First-principles data

With HSE06, we obtain for Zn3S2Te (I-4m2) (-1% uniaxial strain along [001]) a theoretical bandgap energy of 2.23 eV.
Calculations on rhombohedral Al$_4$CuIr$_2$ (No. 166) (applied [1$\bar{1}$00]–[11$\bar{2}$0] shear of +0.75%) with PBEsol (remark: without LO-TO splitting) yield a highest phonon wavenumber at q = 0 (without LO–TO splitting) of 367 cm^-1.
Calculations on TiTaCd2 (P4/mmm) with MACE-MPA-0 (machine-learned potential) yield an elastic stiffness c44 of 80.95 GPa, a Poisson's ratio (Hill) of 0.360, a polycrystalline longitudinal sound velocity of 4.138 km s⁻¹, a polycrystalline transverse sound velocity of 1.937 km s⁻¹ and a Debye characteristic temperature from elastic data of 244.7 K.
Calculations on rhombohedral BiLi$_2$Rb (No. 166) with WC yield an elastic stiffness c33 of 20.85 GPa, an elastic stiffness c44 of 5.03 GPa, a Poisson's ratio (Hill) of 0.193, a polycrystalline longitudinal sound velocity of 2.714 km s⁻¹, a polycrystalline transverse sound velocity of 1.674 km s⁻¹ and a Debye characteristic temperature from elastic data of 174.7 K.